orthorhombic Ga5P4Sb (space group Imm2, no. 44) (under biaxial strain of +1% in the (100) plane, other dimensions fixed) was studied in GFN1-xTB (tight binding), where its lowest zone-centre optic mode frequency (negative when imaginary) equals 43.18 1/cm. triclinic KScTeSe (space group P1, no. 1) was studied in DFT (PBEsol) (remark: doubtful), where its electron effective mass m* equals 0.64 m_0.